Simulation summary

DFT-r2SCAN gives HfTi3Si4 in Pmmm ((001) plane strained biaxially by +4.5%) a maximum first-shell bond length around hafnium of 2.960 angstrom and an εzz (z normal to the (001) plane) of -3.934 %.
DFT-PBEsol predicts that CaAl2HfO6 in Imm2 (at 9 GPa) has a maximum first-shell bond length around hafnium of 2.100 angstrom and a ΔV/V0 of -4.370 %.
DFT (LDA) predicts that BaSrHfTiO6 in Pmm2 ((001) plane strained biaxially by -1.5%) has a maximum first-shell bond length around hafnium of 2.084 angstrom and an εzz (z normal to the (001) plane) of 1.203 %.
DFT-PBEsol gives Hf3Zr in Pmm2 (P = 0.5 GPa) a maximum first-shell bond length around hafnium of 3.172 angstrom and a ΔV/V0 of -0.446 %.
DFT-PBE predicts that HfTi3O8 in Cm (-1.5% biaxial strain in the (100) plane) has a maximum first-shell bond length around hafnium of 2.317 angstrom and an εzz (z normal to the (100) plane) of 1.498 %.
DFT (LDA) predicts that HfTi5N6 in C2/m (+1.6% biaxial strain in the (010) plane) has a maximum first-shell bond length around hafnium of 2.189 angstrom and an εzz (z normal to the (010) plane) of -0.954 %.
DFT-PBE gives HfCoNi2Si4 in Pm (uniaxial strain ε = -0.8% along [100]) a maximum first-shell bond length around hafnium of 3.470 angstrom and a mean transverse strain ε_trans of 0.296 %.
DFT (LDA) predicts that HfVNb2N4 in P2/m ((100) plane strained biaxially by -1.6%) has a maximum first-shell bond length around hafnium of 2.159 angstrom and an εzz (z normal to the (100) plane) of 1.813 %.
PBE+D3(BJ) predicts that Hf3TiS8 in P2/m ((001) plane strained biaxially by -0.75%) has a maximum first-shell bond length around hafnium of 2.523 angstrom and an εzz (z normal to the (001) plane) of 0.277 %.
DFT-PBE predicts that ZrHfCu2 in Pmma (at 4 GPa) has a maximum first-shell bond length around hafnium of 3.269 angstrom and a ΔV/V0 of -3.044 %.
DFT-r2SCAN predicts that Hf2Zr3Ti3Si8 in Pmm2 (P = 12 GPa) has a maximum first-shell bond length around hafnium of 2.976 angstrom and a ΔV/V0 of -9.649 %.
DFT-PBE gives HfZr2VN4 in Pmm2 (-2.4% uniaxial strain along [010]) a maximum first-shell bond length around hafnium of 2.262 angstrom and a mean transverse strain ε_trans of 0.446 %.
DFT-PBE predicts that HfSi2O6 in C222 has a maximum first-shell bond length around hafnium of 1.941 angstrom.
DFT-PBE gives HfTi4N5 in Immm (P = 2 GPa) a maximum first-shell bond length around hafnium of 2.201 angstrom and a ΔV/V0 of -0.734 %.
DFT-PBE predicts that Hf3MoN2 in Amm2 (uniaxial strain ε = +3.6% along [001]) has a maximum first-shell bond length around hafnium of 2.252 angstrom and a mean transverse strain ε_trans of -0.833 %.
DFT-PBEsol gives TiHf2NbO8 in Pmmm ((100) plane strained biaxially by -1.2%) a maximum first-shell bond length around hafnium of 2.072 angstrom and an εzz (z normal to the (100) plane) of 0.927 %.